Computed values

Within DFT (r2SCAN), KNiPuS3 [No. 63] is found to have a mean net atomic charge of K from Bader analysis of 0.84 e, a mean net atomic charge of Ni from Bader analysis of 0.53 e, a mean net atomic charge of Pu from Bader analysis of 1.85 e and a mean net atomic charge of S from Bader analysis of -1.07 e.